First-principles data

Within HSE06 on r2SCAN geometries, an O atom (bonded to 2 In and 1 Ga; 2.78 Å from the defect) at an O vacancy holding one H (charge -1; as H on metal; the missing O was bonded to 3 In and 1 Ga; nearest metals Zn at 1.4 Å, In at 1.8 Å, In at 2.3 Å, Ga at 3.0 Å and Ga at 3.5 Å) in amorphous InGaZnO4 of low density (5.53 g/cm³) (remark: such values missed their lab check; a learned potential made the glass; metals trap two of the electrons, and in HSE06 such forms are almost never as stable as charge +1; includes a lasting rearrangement of the glass; the sign means little, as η is near 1) is found to have a ¹⁷O NMR quadrupolar coupling parameter C_Q of -4.82 MHz.